| compound | space group | system | functional | remark | result |
|---|---|---|---|---|---|
| ZnMnTe2 | R3m | - | PBEsol | not the ground state | cell volume per atom 29 Å3/atom |
| NbMnGe | P-62m | (10-10) surface, 11.0 Å film | r2SCAN | - | DOS near E_F (about ±0.2 eV) 0.619 states/eV per atom; spin polarisation of the electronic states near the Fermi level -0.36 %; largest single-site spin moment (m_max) 3.214 Bohr magnetons |
| GaInNAs | P3m1 | (11-20) face, t_film = 3.7 Å | LDA | - | valence band maximum below the vacuum level 5.2 eV |
| Si2CGe | R3m | - | GFN1-xTB (tight binding) | - | DOS near E_F (about ±0.4 eV) 0.106 states/eV per atom |
| KCsH2F4 | I422 | (100) face, t_film = 11.9 Å | PBEsol | doubtful: the cells may differ in a second way, such as a distortion that only some of them made, so their differences needn't come from the stated change | shortest interatomic distance d_min 1.100 Å |
| ZnSn7O8 | Cm | - | SevenNet-0+D3(BJ) (machine-learned potential) | without LO-TO splitting | highest optical phonon frequency at Γ 466 cm⁻¹ |
| NiFeBeSi | F-43m | - | PBEsol | - | DOS near E_F (about ±0.4 eV) 0.457 states/eV per atom |
| CaO | I4/mmm | under +3% of biaxial strain in the (001) plane | PBE | - | unit cell dimension a 3.524 Å; unit cell dimension c 4.750 Å |
| In5GaTe6 | - | sheet | r2SCAN | - | CBM depth below vacuum 3.8 eV |
| GaInCdO4 | Imma | - | PBE | - | unit cell dimension a 6.282 Å; b 6.498 Å; unit cell dimension c 9.051 Å |
| Pb2GaHg2Pt | R-3m | - | PBE | - | DOS near E_F (about ±0.2 eV) 0.380 states/eV per atom |
| TiHfZrNbO8 | Pmmm | - | MACE-MPA-0 (machine-learned potential) | - | cell volume per atom 12 Å3/atom |